First-principles data

NbMo2Pt (P4/mmm) | LAK | energy of formation -0.17 eV per atom
Ga4PAsSb2 (Amm2) | LDA | energy of formation -0.19 eV per atom
MnPtBr6 (R-3) | PBEsol | energy of formation -0.55 eV per atom
TaAlSi (Fdd2) | HSE06 | energy of formation -0.43 eV per atom